Computed values

a-InGaZnO$_{4}$ (cooling rate 3 K/ps), O atom (bonded to 1 In and 2 Ga; 3.89 Å from the defect) at an O vacancy (charge 0; the missing O was bonded to 1 In, 1 Ga and 1 Zn; nearest metals In at 1.7 Å, Zn at 2.0 Å, Ga at 2.1 Å, Zn at 2.8 Å and Ga at 3.1 Å) | HSE06 on r2SCAN geometries (remark: such values missed their lab check; a learned potential made the glass; it may ionize in a larger cell) | C_Q (e²qQ/h) of ¹⁷O: 3.84 MHz